First-principles data

Q: What does PBEsol give for rhombohedral Pt3Ir3TaTi (#166)?
A: The net moment is 0.00 μB/atom.